DFT results

RPBE on r²SCAN geometries predicts that Re impurity in hexagonal zirconium boride (ZrB$_2$) (space group No. 191) (chemical-potential range limited by precipitation of the pure elements or by vacancies forming spontaneously, without other compounds as competing phases) (remark: the same calculation in r2SCAN missed its lab check; may not be converged with the cell's size; this route is in doubt) has an equilibrium activation energy for diffusion by the Zr vacancy mechanism, relative to its most stable site (Zr-rich limit) of 9.87 eV and a B-rich equilibrium activation enthalpy of diffusion via V_Zr, with its most stable site as the zero of energy of 6.88 eV.
RPBE on r²SCAN geometries gives Os impurity in cubic zirconium(IV) carbide (ZrC) (space group No. 225) (chemical-potential range limited by precipitation of the pure elements or by vacancies forming spontaneously, without other compounds as competing phases) (remark: the same calculation in r2SCAN missed its lab check; this route is in doubt) an equilibrium activation energy for diffusion by the Zr vacancy mechanism, relative to its most stable site (Zr-rich limit) of 9.47 eV and a C-rich equilibrium activation enthalpy of diffusion via V_Zr, with its most stable site as the zero of energy of 8.59 eV.